{"formula": "RbVO3", "sg": "Pbcm", "case": "(130) surface", "xc": "DFT (r2SCAN)", "surface energy [J/m²]": 0.31}
{"formula": "Ba7Ca(O2)8 (100) surface", "sg": "Cm", "xc": "DFT (PBEsol)", "surface energy [J/m²]": 0.30}
{"formula": "Zr4Zn2O (111) surface", "sg": "Fd-3m", "xc": "DFT (r2SCAN)", "adsorption energy of whole H2 in r2SCAN [eV]": -0.49}
{"formula": "Ba3RhZn3", "sg": "Cmcm", "xc": "DFT (r2SCAN)", "formation energy [eV per atom]": -0.27}
{"formula": "Ti3Tc2Zn (001) surface", "sg": "P4/mmm", "xc": "DFT (r2SCAN)", "adsorption energy of H by r2SCAN [eV]": -0.70}
{"formula": "HfNbC2", "sg": "R-3m", "xc": "r²SCAN+rVV10", "density [g/cm³]": 10.44, "energy above competing phases [meV/atom]": -3, "cohesive energy [eV/atom]": 8.13, "states at Fermi level [per eV per atom]": 0.31}
{"formula": "Ga3AsTe2Se", "sg": "Cm", "xc": "DD-RSH-CAM with spin-orbit coupling", "calculated band gap [eV]": 1.50}
{"formula": "CsBiMgSe3", "sg": "Cmcm", "xc": "r²SCAN+rVV10", "density [g/cm³]": 5.22, "energy above competing phases [meV/atom]": 21, "cohesive energy [eV/atom]": 3.29}
{"formula": "beta-Mn3Al9Si", "xc": "DFT (r2SCAN)", "elongation of the equilibrium shape": 1.06, "flatness of the equilibrium shape": 1, "share of the equilibrium shape on its main form of face [%]": 31, "mean surface energy of the equilibrium shape [J/m²]": 1.471, "formation energy of a 5 nm particle [eV per atom]": -0.073, "sphericity of the equilibrium shape": 0.97}
{"formula": "CuAlTe2", "sg": "I-42d", "case": "start: HSE06", "xc": "GW (G0W0@HSE06)", "calculated band gap [eV]": 2.44, "experimental value": "band gap = 2.06 eV (approximate)"}
{"formula": "Y2MgCo2", "sg": "Immm", "xc": "DFT (r2SCAN)", "shear modulus [GPa]": 29, "Young's modulus [GPa]": 77}
{"formula": "Hf2MoPd", "sg": "P4/mmm", "case": "O_i defect", "xc": "DFT (r2SCAN)", "binding energy of one added O atom [eV]": 3.45, "volume that one added O atom takes up [Å³]": 7.0, "change of the cell's net moment with one O atom added [μB]": 0.00}
{"formula": "PbZrO3", "sg": "Amm2", "xc": "r²SCAN (on a learned potential's structures, which DFT didn't relax again where its forces were small, with any size correction from that potential's own relaxations)", "migration barrier for interstitial Cu along the easiest path [eV]": 1.169}
{"formula": "GaN", "case": "vanadium substituting for gallium", "xc": "the study of a defect (r²SCAN, against HSE06's band edges)", "defect's formation energy in mid-gap, under the growth that favours it [eV]": 1.08}
{"formula": "Ni2PdSi4", "sg": "R-3m", "xc": "DFT (r2SCAN)", "volume [Å³ per atom]": 13.6}
{"formula": "Ca3La2Ag3VF18", "sg": "Pm", "xc": "DFT (r2SCAN)", "shear modulus [GPa]": 25, "Young's modulus [GPa]": 62}